Relaxed structures from a DFT study of C substituting for Si at the metastable form of the coincidence interface of Si-terminated NiSi2(111) with O-terminated α-quartz SiO2(0001)

They can include metastable forms and reference structures, such as a clean host or a free molecule. Learned potentials proposed many of the starting structures, and made any amorphous part.

A periodic cell (CNi37O48Si93), relaxed in r2SCAN with the first 33 atoms held:
179
Lattice="9.52 3.2978 0 -7.616 6.5957 0 -0.1649 -0.3403 27.5244" pbc="T T T"
Si -4.725 6.438 22.574
Si 0.007 7.894 22.567
Si -1.216 3.281 22.749
Si 3.422 4.505 22.912
O 3.299 1.285 23.177
O 0.062 6.481 23.345
O -1.65 4.631 23.546
O 7.673 2.518 23.643
O -0.281 2.346 23.702
O 2.869 5.795 23.733
O -5.008 5.403 23.787
O 3.897 3.492 24.135
Si -0.904 5.771 24.498
Si 3.814 1.872 24.638
Si 0.181 2.374 25.287
Si 2.185 5.782 25.254
Si 0.182 8.958 25.283
Si -5.48 5.61 25.359
Si 5.989 5.664 25.499
Ni -1.783 7.681 25.869
Ni 2.107 1.283 26.104
Ni 4.049 4.513 26.11
Ni 0.314 4.602 26.08
Ni -1.708 1.211 26.214
Ni 2.094 7.889 26.163
Ni -3.618 4.494 26.277
Si 0.221 0.179 26.719
Si 5.904 3.304 26.705
Si 3.986 6.716 26.737
Si 2.149 3.438 26.804
Si -1.619 3.474 26.782
Si -3.626 6.698 26.785
Si 0.19 6.78 26.765
Si -1.547 8.128 0.695
Si 2.294 1.589 0.831
Si 4.195 4.811 0.82
Si 0.421 4.88 0.819
Si -1.521 1.575 0.897
Si -3.375 4.899 0.937
Si 2.285 8.173 0.87
Ni 6.1 3.715 1.621
Ni 4.214 7.03 1.612
Ni 0.386 0.485 1.663
Ni -1.47 3.772 1.689
Ni 2.299 3.769 1.706
Ni -3.423 7.095 1.684
Ni 0.365 7.078 1.657
Si 0.408 2.664 2.43
Si 4.195 2.669 2.426
Si 6.123 5.937 2.371
Si -5.328 5.958 2.368
Si -1.516 5.981 2.411
Si 2.282 5.977 2.377
Si 0.392 9.262 2.395
Si 6.097 3.74 3.944
Si 4.202 7.049 3.942
Si 0.385 0.47 3.974
Si -1.498 3.766 3.985
Si 2.295 3.763 3.995
Si -3.419 7.081 3.978
Si 0.376 7.064 3.963
Ni 6.114 5.939 4.712
Ni -5.323 5.956 4.707
Ni 2.288 5.977 4.728
Ni 0.388 9.255 4.745
Ni 0.396 2.655 4.787
Ni 4.194 2.67 4.786
Ni -1.529 5.97 4.758
Si 2.3 1.547 5.545
Si -1.513 1.552 5.528
Si -3.43 4.847 5.497
Si 0.386 4.875 5.505
Si 4.194 4.873 5.499
Si -1.518 8.168 5.541
Si 2.3 8.167 5.512
Si 0.395 2.653 7.116
Si 4.191 2.656 7.118
Si 6.105 5.937 7.062
Si -5.313 5.967 7.068
Si -1.539 5.989 7.089
Si 2.295 5.976 7.073
Si 0.4 9.247 7.088
Ni -3.439 4.839 7.808
Ni 0.375 4.895 7.804
Ni 4.195 4.866 7.802
Ni 2.322 8.17 7.824
Ni -1.509 1.539 7.854
Ni 2.299 1.546 7.879
Ni -1.519 8.175 7.863
Si -1.521 3.77 8.56
Si 2.286 3.765 8.602
Si 0.393 7.117 8.63
Si 0.41 0.456 8.695
Si 6.097 3.761 8.68
Si -3.402 7.044 8.661
Si 4.187 7.041 8.656
Si 4.211 4.772 10.145
Si -1.467 1.556 10.206
Si -3.447 4.813 10.189
Si 0.34 4.923 10.158
Si 2.297 8.187 10.246
Si 2.363 1.564 10.369
Si -1.576 8.207 10.385
Ni -1.524 3.751 10.802
Ni 2.177 3.871 10.831
Ni 0.398 7.102 10.844
Ni -3.407 6.91 10.903
Ni 4.199 7.021 10.92
Ni 0.358 0.476 10.991
Ni 6.232 3.858 10.974
Ni 4.159 2.674 11.375
Si 0.414 2.728 11.63
Si 2.181 6.014 11.634
Si -5.319 5.942 11.676
Si -1.416 5.995 11.683
C 7.989 3.564 11.77
Si 6.092 6.036 11.768
Ni 4.024 4.957 12.454
Si -1.422 3.16 13.089
Si 3.705 2.922 13.517
Si 8.081 4.106 13.541
Si -0.882 5.281 13.885
Si 3.919 6.347 14.056
O -0.217 0.036 14.313
O 2.27 2.949 14.353
O 4.634 1.953 14.475
O 2.914 7.546 14.475
O 6.83 4.168 14.648
O 0.609 5.067 14.565
O -1.741 6.187 14.9
O 5.222 6.448 15.021
Si 2.136 8.728 15.299
Si 1.483 3.94 15.366
Si -2.606 7.388 15.543
Si 6.2 5.288 15.657
O 0.798 8.125 15.964
O -3.925 6.682 16.133
O 2.614 4.751 16.23
O -2.129 2.849 16.324
O 0.508 3.052 16.324
O -6.415 5.975 16.462
O 5.243 4.508 16.699
O -1.723 8.02 16.741
Si -0.836 3.145 17.248
Si -5.004 6.194 17.217
Si -0.196 8.206 17.238
Si 3.769 4.563 17.375
O -0.859 4.633 17.866
O 7.531 3.031 17.992
O -4.553 4.819 17.965
O 3.521 3.171 18.126
O 0.232 7.018 18.243
O 2.422 0.754 18.319
O -0.894 2.076 18.448
O 3.696 5.823 18.372
Si -0.329 5.693 18.972
Si 3.003 2.016 19.129
Si 7.947 4.08 19.148
Si 4.288 7.149 19.087
O 0.897 5.076 19.843
O 3.074 7.961 19.756
O -1.608 6.103 19.858
O 4.259 1.556 20.035
O 1.756 2.584 19.974
O 6.638 4.451 20.042
O -0.44 0.16 20.085
O -4.165 3.404 20.22
Si 1.134 3.8 20.828
Si -2.442 7.076 20.834
Si 2.343 8.931 20.813
Si 5.9 5.447 21.099
O -0.337 3.494 21.408
O -3.434 6.08 21.654
O -6.069 6.432 21.679
O -1.38 7.939 21.716
O 1.33 8.001 21.657
O 4.646 4.772 21.886
O 2.162 4.021 22.043
O -2.584 2.588 22.251

A periodic cell (CNi37O48Si93), relaxed in r2SCAN with the first 33 atoms held:
179
Lattice="9.52 3.2978 0 -7.616 6.5957 0 -0.1649 -0.3403 27.5244" pbc="T T T"
Si -4.725 6.438 22.574
Si 0.007 7.894 22.567
Si -1.216 3.281 22.749
Si 3.422 4.505 22.912
O 3.299 1.285 23.177
O 0.062 6.481 23.345
O -1.65 4.631 23.546
O 7.673 2.518 23.643
O -0.281 2.346 23.702
O 2.869 5.795 23.733
O -5.008 5.403 23.787
O 3.897 3.492 24.135
Si -0.904 5.771 24.498
Si 3.814 1.872 24.638
Si 0.181 2.374 25.287
Si 2.185 5.782 25.254
Si 0.182 8.958 25.283
Si -5.48 5.61 25.359
Si 5.989 5.664 25.499
Ni -1.783 7.681 25.869
Ni 2.107 1.283 26.104
Ni 4.049 4.513 26.11
Ni 0.314 4.602 26.08
Ni -1.708 1.211 26.214
Ni 2.094 7.889 26.163
Ni -3.618 4.494 26.277
Si 0.221 0.179 26.719
Si 5.904 3.304 26.705
Si 3.986 6.716 26.737
Si 2.149 3.438 26.804
Si -1.619 3.474 26.782
Si -3.626 6.698 26.785
Si 0.19 6.78 26.765
Si -1.533 8.135 0.692
Si 2.315 1.595 0.831
Si 4.217 4.821 0.817
Si 0.44 4.887 0.819
Si -1.494 1.587 0.897
Si -3.355 4.911 0.935
Si 2.302 8.184 0.868
Ni 6.127 3.727 1.612
Ni 4.232 7.043 1.608
Ni 0.383 7.088 1.649
Ni 0.412 0.495 1.667
Ni -1.45 3.784 1.688
Ni 2.328 3.779 1.696
Ni -3.399 7.103 1.687
Si 0.436 2.68 2.419
Si 4.226 2.681 2.418
Si -5.302 5.969 2.372
Si -1.491 5.992 2.415
Si 2.302 5.989 2.367
Si 6.143 5.95 2.361
Si 0.416 9.271 2.389
Si 6.139 3.763 3.933
Si 4.229 7.073 3.937
Si 0.424 0.491 3.975
Si -1.464 3.786 3.983
Si 2.343 3.781 3.983
Si -3.378 7.097 3.979
Si 0.407 7.081 3.955
Ni -5.285 5.978 4.719
Ni 2.316 5.992 4.712
Ni 6.139 5.965 4.696
Ni 0.427 9.272 4.737
Ni 0.445 2.688 4.765
Ni 4.25 2.69 4.772
Ni -1.486 5.986 4.767
Si -1.472 1.583 5.483
Si 2.349 1.58 5.528
Si -3.387 4.867 5.499
Si 0.428 4.894 5.518
Si 4.225 4.894 5.487
Si -1.472 8.184 5.544
Si 2.338 8.179 5.503
Si 6.141 5.97 7.041
Si 0.46 2.695 7.091
Si 4.259 2.691 7.107
Si -5.259 5.994 7.076
Si -1.483 6.007 7.101
Si 2.331 5.995 7.063
Si 0.445 9.267 7.078
Ni -1.457 1.581 7.775
Ni 2.37 1.594 7.847
Ni -3.381 4.862 7.813
Ni 0.43 4.914 7.833
Ni 4.224 4.897 7.786
Ni 2.368 8.18 7.812
Ni -1.461 8.191 7.879
Si 0.467 0.495 8.588
Si -1.47 3.779 8.562
Si 2.346 3.796 8.639
Si 6.14 3.81 8.591
Si 0.449 7.13 8.648
Si -3.355 7.073 8.659
Si 4.25 7.063 8.652
Si -1.403 1.583 10.119
Si -3.367 4.851 10.211
Si 4.215 4.854 10.202
Si 0.403 4.991 10.197
Si 2.395 8.229 10.208
Si 2.497 1.656 10.354
Si -1.519 8.293 10.421
Ni 0.522 0.523 10.827
Ni -1.458 3.766 10.802
Ni 6.213 3.94 10.812
Ni 2.22 3.926 10.888
Ni -3.3 6.976 10.911
Ni 4.258 7.074 10.918
Ni 0.481 7.224 10.903
Ni 4.227 2.785 11.494
Si 0.459 2.688 11.597
Si -5.243 6.009 11.629
Si 8.061 2.832 11.679
Si -1.344 6.01 11.67
Si 2.274 6.079 11.658
Si -3.353 2.719 11.751
Ni 4.086 5.161 12.71
Si -1.336 2.995 13.106
Si 3.721 2.955 13.619
Si 8.15 3.945 13.768
Si -0.933 5.179 13.849
C 4.045 6.363 14.18
O 2.273 3.027 14.429
O 3.144 7.328 14.393
O 9.392 3.15 14.528
O 4.593 1.928 14.588
O 0.535 5.113 14.608
O 6.873 4.137 14.824
O -1.963 6.031 14.766
O 5.067 6.44 15.011
Si 2.634 8.642 15.348
Si 1.384 3.964 15.409
Si -2.314 7.414 15.532
Si 6.092 5.264 15.689
O -5.58 6.035 15.973
O -0.942 8.03 16.115
O 0.321 3.016 16.22
O -2.344 2.926 16.398
O 2.396 4.731 16.423
O 1.669 8.082 16.503
O 5.07 4.472 16.639
O -3.244 6.935 16.764
Si -0.96 3.159 17.223
Si 0.215 8.182 17.224
Si -4.629 6.283 17.262
Si 3.655 4.59 17.437
O -0.898 4.645 17.838
O 7.598 2.998 17.98
O -4.432 4.885 18.063
O 2.348 0.795 18.253
O 3.504 3.233 18.272
O 0.206 6.994 18.296
O -0.955 2.087 18.42
O 3.723 5.909 18.35
Si -0.332 5.647 18.98
Si 7.941 4.076 19.142
Si 4.321 7.202 19.113
Si 2.976 1.989 19.154
O 3.087 8.011 19.748
O 0.919 4.989 19.784
O -1.574 6.026 19.924
O 4.254 1.454 19.989
O 6.616 4.437 20.019
O -0.442 0.199 20.102
O 1.741 2.489 20.053
O -4.171 3.406 20.259
Si 1.135 3.761 20.834
Si -2.431 7.033 20.842
Si 2.339 8.958 20.817
Si 5.901 5.431 21.102
O -0.343 3.503 21.41
O 1.323 8.012 21.643
O -3.433 6.057 21.672
O -6.074 6.446 21.691
O -1.384 7.931 21.712
O 4.651 4.752 21.889
O 2.162 4.031 22.038
O -2.571 2.564 22.246

A periodic cell (CNi37O48Si93), relaxed in r2SCAN with the first 33 atoms held:
179
Lattice="9.52 3.2978 0 -7.616 6.5957 0 -0.1649 -0.3403 27.5244" pbc="T T T"
Si -4.725 6.438 22.574
Si 0.007 7.894 22.567
Si -1.216 3.281 22.749
Si 3.422 4.505 22.912
O 3.299 1.285 23.177
O 0.062 6.481 23.345
O -1.65 4.631 23.546
O 7.673 2.518 23.643
O -0.281 2.346 23.702
O 2.869 5.795 23.733
O -5.008 5.403 23.787
O 3.897 3.492 24.135
Si -0.904 5.771 24.498
Si 3.814 1.872 24.638
Si 0.181 2.374 25.287
Si 2.185 5.782 25.254
Si 0.182 8.958 25.283
Si -5.48 5.61 25.359
Si 5.989 5.664 25.499
Ni -1.783 7.681 25.869
Ni 2.107 1.283 26.104
Ni 4.049 4.513 26.11
Ni 0.314 4.602 26.08
Ni -1.708 1.211 26.214
Ni 2.094 7.889 26.163
Ni -3.618 4.494 26.277
Si 0.221 0.179 26.719
Si 5.904 3.304 26.705
Si 3.986 6.716 26.737
Si 2.149 3.438 26.804
Si -1.619 3.474 26.782
Si -3.626 6.698 26.785
Si 0.19 6.78 26.765
Si -1.54 8.127 0.698
Si 2.307 1.59 0.836
Si 4.213 4.811 0.822
Si 0.432 4.878 0.826
Si -1.501 1.576 0.903
Si -3.364 4.905 0.942
Si 2.292 8.175 0.875
Ni 6.124 3.714 1.63
Ni 4.223 7.032 1.611
Ni 0.404 0.484 1.685
Ni -1.462 3.774 1.7
Ni 2.322 3.772 1.712
Ni -3.409 7.098 1.704
Ni 0.372 7.074 1.666
Si 0.426 2.671 2.434
Si 4.22 2.674 2.447
Si 6.131 5.938 2.38
Si -5.31 5.954 2.391
Si -1.504 5.981 2.439
Si 2.296 5.98 2.392
Si 0.412 9.256 2.417
Si 4.214 7.052 3.946
Si 0.414 0.474 3.998
Si 6.136 3.738 3.958
Si -1.484 3.768 4
Si 2.333 3.768 4.005
Si -3.395 7.086 4.002
Si 0.388 7.059 3.978
Ni -5.298 5.949 4.744
Ni 6.117 5.94 4.723
Ni 2.303 5.981 4.746
Ni 0.429 2.677 4.785
Ni 4.243 2.683 4.817
Ni -1.514 5.964 4.804
Ni 0.429 9.241 4.782
Si -1.487 1.562 5.505
Si 2.333 1.557 5.54
Si -3.41 4.834 5.548
Si 4.203 4.883 5.545
Si 0.411 4.882 5.55
Si -1.482 8.163 5.585
Si 2.337 8.154 5.576
Si 0.437 2.671 7.112
Si 6.11 5.934 7.071
Si -5.275 5.958 7.104
Si -1.518 5.979 7.142
Si 2.299 5.98 7.102
Si 0.446 9.226 7.132
Si 4.245 2.671 7.151
Ni -1.477 1.546 7.795
Ni 2.348 1.564 7.847
Ni -3.415 4.81 7.884
Ni 0.397 4.9 7.872
Ni 4.181 4.887 7.869
Ni 2.375 8.148 7.925
Ni -1.47 8.162 7.932
Si 0.46 0.477 8.65
Si -1.485 3.74 8.593
Si 6.112 3.783 8.633
Si 2.288 3.746 8.684
Si -3.386 7.038 8.672
Si 0.437 7.115 8.74
Si 4.236 7.028 8.828
Si -1.421 1.522 10.113
Si 4.128 4.812 10.215
Si 0.363 4.966 10.223
Si 2.446 1.599 10.333
Si -3.397 4.793 10.286
Si 2.413 8.172 10.349
Si -1.527 8.263 10.471
Ni -1.466 3.709 10.82
Ni 0.494 0.488 10.907
Ni 2.113 3.84 10.948
Ni 6.167 3.936 10.863
Ni -3.333 6.918 10.913
Ni 0.475 7.203 11.022
Ni 4.294 7.059 11.27
Ni 4.178 2.684 11.404
Si 0.302 2.62 11.742
Si -1.382 5.958 11.677
Si 8.027 2.869 11.777
Si 2.199 5.949 11.82
Si -5.245 6.015 11.774
Si -3.179 2.646 11.869
Ni 4.114 4.906 12.517
C -1.384 2.949 12.933
Si 3.746 2.814 13.587
Si 4.02 6.878 13.635
Si -1.434 1.071 13.658
Si -1.067 4.76 13.685
O 4.669 1.648 14.316
O 2.913 7.891 14.312
O 0.421 4.668 14.387
O -0.182 0.447 14.539
O 2.351 2.811 14.491
O -4.279 3.473 14.737
O 6.798 4.47 14.669
O -1.955 5.697 14.704
Si 2.144 8.952 15.293
Si 1.37 3.772 15.37
Si -2.605 7.041 15.369
Si 6.051 5.608 15.56
O 0.802 8.253 15.856
O -3.957 6.532 16.067
O 0.362 2.905 16.316
O 2.328 4.718 16.29
O -2.312 3.106 16.358
O 4.999 4.791 16.471
O -1.64 7.669 16.506
O -6.45 6.003 16.559
Si -0.203 8.089 17.112
Si -4.994 6.168 17.232
Si -0.961 3.106 17.255
Si 3.611 4.635 17.294
O 7.312 2.853 17.992
O 3.599 3.201 18.036
O -0.822 4.525 17.994
O -4.576 4.785 17.979
O 0.318 6.907 18.087
O 2.54 0.77 18.301
O -1.111 1.928 18.333
O 3.564 5.835 18.365
Si -0.302 5.702 18.967
Si 3.048 2.086 19.076
Si 7.857 3.915 19.094
Si 4.29 7.089 19.087
O -1.595 6.234 19.778
O -0.402 0.049 19.911
O 1.766 2.681 19.865
O 0.888 5.167 19.934
O 3.164 7.898 19.881
O 4.261 1.659 20.059
O -4.095 3.265 20.115
O 6.654 4.273 20.13
Si 1.141 3.827 20.821
Si -2.452 7.133 20.808
Si 2.36 8.926 20.808
Si 5.928 5.367 21.091
O -0.322 3.479 21.409
O -3.453 6.11 21.604
O -6.097 6.471 21.701
O -1.393 7.941 21.743
O 1.317 8.031 21.654
O 4.65 4.771 21.899
O 2.174 3.99 22.044
O -2.574 2.581 22.235

A slab (CNi37O48Si93, net moment 3.8 μB), relaxed in r2SCAN with the first 33 atoms held:
179
Lattice="9.52 3.2978 0 -7.616 6.5957 0 0 0 39.92" pbc="T T F"
Si -4.725 6.438 15.118
Si 0.007 7.894 15.111
Si -1.216 3.281 15.294
Si 3.422 4.505 15.457
O 3.299 1.285 15.722
O 0.062 6.481 15.89
O -1.65 4.631 16.091
O -0.281 2.346 16.247
O 0.057 9.114 16.187
O -5.008 5.403 16.331
O 2.869 5.795 16.277
O 3.897 3.492 16.68
Si -0.904 5.771 17.042
Si 3.814 1.872 17.183
Si 0.181 2.374 17.831
Si 2.185 5.782 17.799
Si 0.182 8.958 17.827
Si -5.48 5.61 17.904
Si 5.989 5.664 18.043
Ni -1.783 7.681 18.413
Ni 2.107 1.283 18.648
Ni 0.314 4.602 18.624
Ni 4.049 4.513 18.654
Ni 2.094 7.889 18.708
Ni -3.618 4.494 18.822
Ni 7.812 4.509 18.758
Si 5.904 3.304 19.25
Si 0.221 0.179 19.264
Si 2.149 3.438 19.348
Si -1.619 3.474 19.327
Si -3.626 6.698 19.329
Si 3.986 6.716 19.282
Si 0.19 6.78 19.31
O 2.367 9.023 6.498
O -2.164 7.37 6.632
O 0.913 4.111 6.867
O 5.607 5.745 6.88
O 2.711 2.3 7.582
O 7.406 3.976 7.661
O -0.724 0.842 8.05
Si 1.933 9.233 8.041
O 4.067 2.451 8.065
Si 1.754 3.567 8.133
Si -2.757 7.571 8.12
Si 6.478 5.284 8.161
O -3.75 6.4 8.602
O 0.89 8.16 8.632
O -2.024 3.089 8.764
O 2.729 4.641 8.851
O -6.35 6.034 9.072
O 0.665 2.999 9.195
O 5.403 4.815 9.284
O -1.661 7.82 9.286
Si -4.891 6.225 9.724
Si -0.816 3.175 9.829
Si -0.183 8.153 9.829
Si 3.927 4.662 9.932
O -0.834 4.639 10.506
O 7.404 2.967 10.625
O -4.494 4.934 10.627
O 2.663 0.949 10.654
O 3.83 3.345 10.867
O 3.705 5.943 10.893
O 0.281 7.016 10.877
O -1.087 2.083 10.989
Si 3.141 2.118 11.642
Si -0.284 5.692 11.582
Si 7.88 4.056 11.707
Si 4.323 7.207 11.659
O 3.115 7.987 12.377
O 1.823 2.608 12.459
O 0.937 5.093 12.476
O -1.552 6.089 12.501
O 4.266 1.532 12.644
O 9.096 3.485 12.595
O 6.627 4.392 12.691
O 5.384 6.705 12.789
Si 1.166 3.764 13.371
Si -2.432 7.059 13.415
Si 2.338 8.973 13.362
Si 5.901 5.452 13.666
O -0.31 3.441 13.963
O -3.431 6.055 14.232
O 1.317 8.038 14.204
O -6.096 6.475 14.271
O -1.411 7.94 14.335
O 4.644 4.796 14.465
O 2.167 3.959 14.629
O -2.599 2.598 14.846
Si -1.714 7.781 20.764
Si 2.129 1.244 20.896
Si 0.257 4.532 20.887
Si 4.039 4.471 20.883
Si 2.12 7.829 20.935
Si 7.841 4.532 20.962
Si -3.537 4.554 21.002
Ni 0.222 0.139 21.735
Ni 5.941 3.375 21.68
Ni -3.593 6.747 21.75
Ni 0.201 6.731 21.716
Ni 4.05 6.694 21.672
Ni -1.64 3.429 21.759
Ni 2.144 3.431 21.764
Si -5.492 5.615 22.435
Si 2.121 5.637 22.432
Si 5.952 5.595 22.426
Si 0.25 2.326 22.471
Si 4.038 2.327 22.475
Si -1.68 5.642 22.464
Si 0.226 8.916 22.45
Si 0.219 0.13 24.04
Si -1.668 3.43 24.047
Si 2.144 3.426 24.048
Si 5.941 3.405 23.998
Si -3.588 6.741 24.037
Si 0.213 6.722 24.021
Si 4.036 6.716 23.997
Ni 0.242 2.329 24.817
Ni 4.05 2.334 24.83
Ni -5.493 5.613 24.785
Ni -1.694 5.64 24.806
Ni 2.13 5.64 24.781
Ni 5.932 5.606 24.768
Ni 0.22 8.907 24.803
Si -3.585 4.512 25.547
Si 0.219 4.543 25.541
Si 7.843 4.518 25.537
Si 2.148 1.221 25.567
Si 4.026 4.528 25.566
Si -1.681 7.825 25.615
Si 2.128 7.823 25.576
Si 0.243 2.333 27.139
Si -5.475 5.621 27.135
Si 2.126 5.638 27.125
Si 5.927 5.598 27.114
Si -1.702 5.653 27.137
Si 0.225 8.91 27.148
Si 4.055 2.323 27.168
Ni 7.847 4.513 27.826
Ni 0.207 4.568 27.826
Ni 2.166 1.222 27.868
Ni -3.58 4.498 27.854
Ni 4.013 4.518 27.886
Ni 2.136 7.824 27.894
Ni -1.677 7.829 27.959
Si -1.666 3.407 28.616
Si 0.259 0.148 28.655
Si 2.076 3.421 28.672
Si 5.954 3.442 28.709
Si -3.577 6.692 28.737
Si 4.03 6.713 28.686
Si 0.224 6.755 28.726
Si -3.548 4.427 30.224
Si 3.989 4.398 30.224
Si 7.904 4.491 30.204
Si 0.159 4.66 30.184
Si 2.259 1.244 30.33
Si 2.154 7.859 30.284
Si -1.779 7.869 30.475
Ni 0.313 0.181 30.876
Ni -1.572 3.358 30.857
Ni 1.878 3.494 30.924
Ni 4.026 6.684 30.939
Ni 6.031 3.52 30.963
Ni -3.591 6.518 30.995
Ni 0.204 6.835 31.008
Ni 3.976 2.359 31.411
Si 1.969 5.682 31.746
Si -1.647 5.61 31.779
Si 6.012 5.626 31.758
Si 0.282 9.02 31.837
Si -5.505 5.63 32.001
Si 0.212 2.287 32.22
Ni 3.78 4.695 32.455
Si 2.566 2.844 33.083
Si -1.521 3.745 33.257
Si -7.443 6.63 33.255
C -3.242 3.186 33.371
Si 4.501 6.793 33.371

A slab (CNi37O48Si93, net moment 3.8 μB), relaxed in r2SCAN with the first 33 atoms held:
179
Lattice="9.52 3.2978 0 -7.616 6.5957 0 0 0 39.92" pbc="T T F"
Si -4.725 6.438 15.118
Si 0.007 7.894 15.111
Si -1.216 3.281 15.294
Si 3.422 4.505 15.457
O 3.299 1.285 15.722
O 0.062 6.481 15.89
O -1.65 4.631 16.091
O -0.281 2.346 16.247
O 0.057 9.114 16.187
O -5.008 5.403 16.331
O 2.869 5.795 16.277
O 3.897 3.492 16.68
Si -0.904 5.771 17.042
Si 3.814 1.872 17.183
Si 0.181 2.374 17.831
Si 2.185 5.782 17.799
Si 0.182 8.958 17.827
Si -5.48 5.61 17.904
Si 5.989 5.664 18.043
Ni -1.783 7.681 18.413
Ni 2.107 1.283 18.648
Ni 0.314 4.602 18.624
Ni 4.049 4.513 18.654
Ni 2.094 7.889 18.708
Ni -3.618 4.494 18.822
Ni 7.812 4.509 18.758
Si 5.904 3.304 19.25
Si 0.221 0.179 19.264
Si 2.149 3.438 19.348
Si -1.619 3.474 19.327
Si -3.626 6.698 19.329
Si 3.986 6.716 19.282
Si 0.19 6.78 19.31
O 2.371 9.025 6.499
O -2.165 7.371 6.632
O 0.915 4.117 6.868
O 5.606 5.749 6.884
O 2.713 2.305 7.58
O 7.407 3.979 7.661
O -0.723 0.845 8.047
Si 1.933 9.236 8.04
O 4.069 2.453 8.066
Si 1.757 3.571 8.133
Si -2.757 7.573 8.121
Si 6.478 5.287 8.162
O -3.752 6.402 8.603
O 0.889 8.164 8.63
O -2.023 3.091 8.764
O 2.732 4.644 8.852
O -6.351 6.036 9.074
O 0.668 3.001 9.194
O 5.406 4.817 9.287
O -1.661 7.821 9.286
Si -4.891 6.226 9.725
Si -0.813 3.175 9.829
Si -0.182 8.154 9.828
Si 3.929 4.663 9.934
O -0.833 4.637 10.51
O 7.405 2.965 10.628
O -4.494 4.934 10.627
O 2.664 0.948 10.657
O 3.831 3.345 10.866
O 3.707 5.942 10.897
O 0.284 7.014 10.872
O -1.082 2.079 10.985
Si 3.139 2.12 11.643
Si -0.284 5.694 11.583
Si 7.878 4.058 11.707
Si 4.321 7.211 11.66
O 3.11 7.995 12.37
O 1.82 2.614 12.455
O 0.935 5.099 12.482
O -1.556 6.097 12.493
O 9.088 3.49 12.605
O 4.26 1.537 12.651
O 6.621 4.401 12.684
O 5.378 6.713 12.796
Si 1.165 3.767 13.372
Si -2.434 7.062 13.415
Si 2.336 8.975 13.362
Si 5.899 5.457 13.667
O -0.311 3.441 13.963
O -3.43 6.055 14.233
O 1.319 8.036 14.206
O -6.096 6.474 14.271
O -1.41 7.941 14.334
O 4.644 4.796 14.465
O 2.167 3.958 14.629
O -2.599 2.598 14.847
Si -1.713 7.782 20.762
Si 2.13 1.245 20.897
Si 0.257 4.533 20.886
Si 4.039 4.473 20.885
Si 2.122 7.833 20.936
Si 7.841 4.53 20.963
Si -3.536 4.552 21.003
Ni 0.224 0.142 21.737
Ni 5.941 3.373 21.68
Ni -3.591 6.746 21.744
Ni 0.202 6.734 21.709
Ni 4.049 6.697 21.676
Ni -1.637 3.428 21.759
Ni 2.144 3.432 21.761
Si -5.489 5.619 22.437
Si 2.119 5.638 22.428
Si 5.953 5.594 22.42
Si 0.228 8.916 22.446
Si 0.253 2.328 22.474
Si 4.036 2.325 22.47
Si -1.679 5.642 22.458
Si 0.221 0.134 24.044
Si -1.664 3.427 24.046
Si 2.143 3.428 24.046
Si 5.938 3.403 23.998
Si -3.586 6.737 24.033
Si 0.211 6.724 24.013
Si 4.035 6.723 24.001
Ni 0.25 2.332 24.824
Ni 4.042 2.328 24.822
Ni -5.488 5.624 24.787
Ni -1.692 5.636 24.794
Ni 2.124 5.643 24.772
Ni 5.932 5.604 24.756
Ni 0.22 8.907 24.794
Si -3.582 4.512 25.544
Si 0.218 4.546 25.547
Si 4.022 4.526 25.544
Si 7.847 4.519 25.53
Si 2.148 1.224 25.598
Si -1.682 7.823 25.599
Si 2.133 7.827 25.568
Si -5.463 5.634 27.146
Si 2.12 5.644 27.116
Si 5.93 5.6 27.102
Si -1.707 5.658 27.129
Si 0.229 8.917 27.137
Si 0.247 2.34 27.151
Si 4.04 2.315 27.164
Ni -3.57 4.497 27.843
Ni 4 4.512 27.84
Ni 7.853 4.521 27.809
Ni 0.198 4.587 27.834
Ni 2.157 1.229 27.923
Ni -1.683 7.835 27.927
Ni 2.153 7.837 27.874
Si 0.25 0.15 28.693
Si -1.667 3.41 28.658
Si 2.066 3.44 28.706
Si 5.946 3.448 28.68
Si 4.051 6.7 28.662
Si 0.23 6.801 28.716
Si -3.563 6.677 28.756
Si 3.961 4.396 30.167
Si 7.883 4.504 30.179
Si 0.138 4.702 30.157
Si 2.193 7.841 30.248
Si -3.503 4.39 30.253
Si 2.226 1.266 30.411
Si -1.792 7.881 30.432
Ni 0.307 0.116 30.922
Ni -1.582 3.364 30.919
Ni 5.972 3.528 30.919
Ni 4.093 6.635 30.884
Ni 1.875 3.652 30.957
Ni -3.508 6.486 31.005
Ni 0.242 6.906 30.997
Ni 3.921 2.324 31.412
Si -1.531 5.586 31.832
Si 0.213 9.075 31.795
Si -5.355 5.459 31.906
Si 2.064 5.901 31.958
Si 5.871 5.56 32.137
Ni 3.806 4.541 32.395
Si 0.003 3.818 32.743
C 8.843 3.679 32.802
Si -1.482 2.066 32.961
Si 2.329 2.768 33.036
Si 1.118 0.548 33.093
Si 3.963 6.721 33.361
